DFT results

With r²SCAN, we obtain for tetragonal strontium zinc gallium germanide (Sr2Zn4Ga3Ge) (space group P-4m2, #115) an interband ε2 (3 eV) of 15 and an interband ε2 (5 eV) of 5.5.
With r²SCAN, we obtain for hexagonal yttrium nickel aluminum silicide (Y3NiAl3Si2) (space group P-62m, #189) an interband ε2 (3 eV) of 18 and an interband ε2 (5 eV) of 8.3.